{"compound": "Zn2STe", "space_group": "P3m1", "system": "+1.2% biaxial strain in the (11-20) plane", "method": "HSE06 hybrid DFT", "volume [Å³/atom]": 24.7}
{"compound": "InAl2PAs2", "space_group": "Imm2", "system": "at 1 GPa", "method": "PET-MAD-S 1.6+D3(BJ) (machine-learned potential)", "volume [Å³/atom]": 23.1}
{"compound": "SiSn", "space_group": "Pmma", "system": "at 2 GPa", "method": "DFT (PBEsol)", "volume [Å³/atom]": 25.8}
{"compound": "RbYSe2", "space_group": "R3m", "method": "SG4", "volume [Å³/atom]": 29.8}
{"compound": "InGa5Sb6", "space_group": "Pmm2", "method": "PET-OMat-S (machine-learned potential)", "volume [Å³/atom]": 31.0}
{"compound": "Na2YAgBr6", "space_group": "R3", "method": "DFT (PBEsol)", "volume [Å³/atom]": 30.8}
{"compound": "Hf3TiRh4Bi4", "space_group": "P-43m", "method": "rSCAN", "volume [Å³/atom]": 21.3}
{"compound": "Nb5Cr", "space_group": "Cmmm", "method": "PET-OMat-S (machine-learned potential)", "volume [Å³/atom]": 17.2}
{"compound": "LiCaRuGa3", "space_group": "R3m", "system": "-0.75% biaxial strain in the (0001) plane", "method": "r2SCAN meta-GGA", "volume [Å³/atom]": 17.3}
{"compound": "Ga2Te5 (digallium pentatelluride)", "space_group": "C2/m", "method": "DFT-LDA", "volume [Å³/atom]": 29.3}
{"compound": "ZrTaSnSe6", "space_group": "P3m1", "method": "r²SCAN+rVV10", "volume [Å³/atom]": 24.6}
{"compound": "Ga3AlPAs3", "space_group": "Pmm2", "method": "PET-OMAD-S (machine-learned potential)", "volume [Å³/atom]": 22.1}
{"compound": "Zr2HgN", "space_group": "Cmcm", "method": "r²SCAN+D3(BJ)+SOC", "volume [Å³/atom]": 16.5}
{"compound": "SrCr2C2", "space_group": "I4/mmm", "method": "DFT-LDA", "volume [Å³/atom]": 13.4}
{"compound": "MgNb2Ni3", "space_group": "P4/mmm", "system": "+0.8% biaxial strain in the (001) plane", "method": "HSEsol", "volume [Å³/atom]": 13.6}
{"compound": "La3Y3Zn3Mg2Al", "space_group": "Imm2", "method": "HSE06 hybrid DFT", "volume [Å³/atom]": 26.7}